Simulation summary

| compound | case | method | remark | initial-state O 1s core-level binding energy shift relative to the O average in the defect-free film [eV] | initial-state O 1s core-level binding energy shift relative to the same atom in the defect-free structure [eV] |
|---|---|---|---|---|---|
| a-InGaZnO4 obtained at a quenching rate of 270 K ps⁻¹ | O atom (bonded to 1 In, 1 Ga and 2 Zn; 3.25 Å from the defect) at an O vacancy (charge 0; the missing O was bonded to 1 In, 1 Ga and 2 Zn; nearest metals Ga at 1.5 Å, Zn at 1.8 Å, In at 2.3 Å, Zn at 2.6 Å and Ga at 3.4 Å) | r²SCAN | not checked against measurements; a learned potential made the glass; the structure isn't a minimum in HSE06; includes a lasting rearrangement of the glass; with the core hole its sign may differ | -0.24 | -0.55 |
| amorphous phase of In-Ga-Zn-O with 5:1:3 cation stoichiometry | O atom (bonded to 4 In; 2.81 Å from the defect) at interstitial H (charge -1; as H on metal; nearest metals In at 1.8 Å, Ga at 2.0 Å, Ga at 2.6 Å, Zn at 2.8 Å and In at 3.4 Å) | r²SCAN | not checked against measurements; a learned potential made the glass; usually not the lowest form at this charge; without the cell's charged background, about 0.2 eV higher per unit of positive charge; with the core hole its sign may differ | 0.07 | -0.17 |